First-principles data

Calculations on AcGaGe (P6/mmm, hexagonal) with r2SCAN yield a mass per unit volume of 7.91 g/cm³, a cohesive energy of 4.16 eV per atom and a D(EF) of 0.234 per eV per atom. Calculations on ordered Mg0.8Zn0.2O (C2/m, monoclinic) with r2SCAN yield a volume per atom of 9.4 Å³ per atom. Calculations on SiO2: α-quartz with 2 C and 1 N added, and 2 O removed, in charge state +1, structure 0e5d00 with our DFT code (PBEsol) yield an E − E_start of -1.07 eV. With r2SCAN, we obtain for Pt3Si(211) surface (I4/mcm, tetragonal) a surface energy γ of 1.56 J m-2. Calculations on TlPb2Cl7 (C2/m, monoclinic) with r2SCAN+rVV10 yield a mass per unit volume of 5.30 g/cm³, a ΔE vs. competing phases of 10 meV per atom and a cohesive energy of 3.02 eV per atom. Calculations on CuAlO2 grown at 1100 °C (anion share 1, Cu share 0.5) with Mg at a doping level of 10^15 cm⁻³ with VASP (PBEsol) yield a decimal logarithm of the compensation charge density in cm⁻³ of 16.72 and a dopant supersaturation of -2.10 eV. With PBEsol, we obtain for YCu2P2 (P-3m1, trigonal) a mass per unit volume of 5.65 g/cm³ and a D(EF) of 0.45 per eV per atom. When RbBiF4 (Fm-3m) is measured, the density is 6.3 g/cm³. With r2SCAN, we obtain for RbBiF4 (P21/m, monoclinic) a mass per unit volume of 6.36 g/cm³, a ΔE vs. competing phases of 23 meV per atom and a cohesive energy of 3.84 eV per atom.